Computed values

Task: estimate the PBEsol result for BaLa2ZrO6 (P21/c).
Answer: average electron effective mass 0.65 m₀